[rev-vdW-DF2] B82-Zr2Al [No. 194] (remark: without LO-TO splitting): maximum zone-center phonon frequency (no LO-TO splitting) = 297 cm-1
[HSE06 hybrid DFT] orthorhombic Ti6Mn3Al2Tl [No. 65] (remark: without LO-TO splitting): maximum zone-center phonon frequency (no LO-TO splitting) = 357 cm-1
[DFT (PBEsol)] Au2HgSiSSe3 [Cm] (remark: without LO-TO splitting): maximum zone-center phonon frequency (no LO-TO splitting) = 488 cm-1
[DFT (PBEsol)] tetragonal CsCaP [No. 129], -0.5% (001) biaxial strain (remark: without LO-TO splitting): maximum zone-center phonon frequency (no LO-TO splitting) = 246 cm-1
[r2SCAN meta-GGA] trigonal Rb6OTe2 [No. 164], constrained to the Cs6OTe2 lattice (remark: without LO-TO splitting): maximum zone-center phonon frequency (no LO-TO splitting) = 234 cm-1
[MACE-MPA-0 (machine-learned potential)] trigonal TaTi2SiC4 [No. 156] (remark: without LO-TO splitting): maximum zone-center phonon frequency (no LO-TO splitting) = 594 cm-1
[HSE06 hybrid DFT] tetragonal Cs2YbCl4 [No. 139], at a pressure of 1.5 GPa (remark: without LO-TO splitting): maximum zone-center phonon frequency (no LO-TO splitting) = 264 cm-1
[DFT-LDA] Cs2Ga2As2O [C2/m] (remark: without LO-TO splitting): maximum zone-center phonon frequency (no LO-TO splitting) = 641 cm-1